At the r2SCAN meta-GGA level, Ge substituting for Ga (12-fold site) in YGa3 [R-3m] (1 in 36) shows a DOS within ~0.4 eV of EF of 0.289 states/eV per atom.
At the PBEsol+DMFT level, Fe substituting for Al (Fe_Al) (11-fold site) in trigonal Al3Cu2 [#164] (1 in 18) shows a largest persistent d-electron local moment in the paramagnet of 1.658 μB and a largest instantaneous d-shell magnetic moment of 2.154 μB.
According to r2SCAN meta-GGA, the (11-20) surface of Ag4CuIn [P3m1] (7.3 Å film) has a DOS within ~0.2 eV of EF of 0.336 states/eV per atom.
At the DFT-LDA level, the (100) surface of TaMnPt2 [I4/mmm] (7.7 Å film) shows a DOS within ~0.2 eV of EF of 0.935 states/eV per atom, a spin polarization ratio near the Fermi energy of -15.60 % and a maximum spin magnetic moment on a single atom of 3.854 μB.